Calculated properties

r²SCAN + a Boltzmann size-effect model gives NiB (Cmcm) ((101) single crystal, transport along [10$\bar{1}$], fully diffuse surface scattering (p = 0)) (remark: not checked against measurements; its bulk resistivity comes from a calculation that missed its lab check) an electrical resistivity as a 5 nm thin film at 295 K of 16.7 uOhm cm, an electrical resistivity as a 10 nm thin film at 295 K of 13.5 uOhm cm and an electrical resistivity as a 20 nm thin film at 295 K of 11.7 uOhm cm.
r²SCAN+SOC + a Boltzmann size-effect model gives L10 MgIn (no grain boundaries, completely diffuse surface scattering, orientation average) (remark: not checked against measurements; its bulk resistivity comes from a calculation that missed its lab check) an electrical resistivity as a 5 nm thin film at 295 K of 13.9 uOhm cm, an electrical resistivity as a 10 nm thin film at 295 K of 9.92 uOhm cm, an electrical resistivity as a 20 nm thin film at 295 K of 7.74 uOhm cm and an electrical resistivity as a 50 nm thin film at 295 K of 6.41 uOhm cm.
r²SCAN + a Boltzmann size-effect model gives Al2NiSc (Cmcm) ((011) top surface, current in that plane and perpendicular to [100], single crystal with fully diffuse surfaces) (remark: not checked against measurements; its bulk resistivity comes from a calculation that missed its lab check) an electrical resistivity as a 5 nm thin film at 295 K of 45.5 uOhm cm, an electrical resistivity as a 10 nm thin film at 295 K of 34.0 uOhm cm and an electrical resistivity as a 20 nm thin film at 295 K of 27.9 uOhm cm.
r²SCAN + a Boltzmann size-effect model predicts that D022 Al$_3$V (I4/mmm) (J ∥ [010] on (101), single crystal, diffuse surfaces with p = 0, Strukturbericht D0_22) (remark: not checked against measurements; its bulk resistivity comes from a calculation that missed its lab check) has an electrical resistivity as a 5 nm thin film at 295 K of 158 uOhm cm, an electrical resistivity as a 10 nm thin film at 295 K of 105 uOhm cm and an electrical resistivity as a 20 nm thin film at 295 K of 74.9 uOhm cm.